Calculations on the reaction 2 N (adatoms) → N2(g) (desorption of a group V dimer) at two adatoms in neighbouring hollows (bare N and bare N) on clean InN(0001) with N adatoms (not counting the cost of moving one adatom there from the 2×2 pattern, 1.30 nm² cell) with r²SCAN+rVV10 yield a transition-state interatomic distance of the N–N bond made in the reaction of 2.14 Å, a TS bond length r(N–In), shortest of 6 bonds broken in the reaction of 2.15 Å, a TS bond length r(N–In), longest of 6 bonds broken in the reaction of 3.72 Å and a minimum possible magnitude of the imaginary frequency at the saddle point of 502 cm^-1.